DFT results

Compound	Space group	Case	Method	Mean outward relaxation of the nearest neighbours around the defect [angstrom]	Greatest distance moved by any host atom [angstrom]
ordered Sn₀.₂₅Si₀.₇₅	P-6m2, No. 187	neutral Si vacancy (next to 1 Si and 3 Sn), cell size N_atoms = 32	r²SCAN	-0.268	0.404
ordered Hf₀.₇₅Zr₀.₂₅O₂	P-42m, No. 111	neutral Hf vacancy (site 1 of 2), cell size N_atoms = 24	r²SCAN	0.026	0.284
Si-III	-	neutral Si vacancy, cell size N_atoms = 32	r²SCAN	-0.377	1.122
Hf₅NbC₆	P-3m1, No. 164	neutral C vacancy (site 1 of 3), cell size N_atoms = 48	r²SCAN	0.073	0.079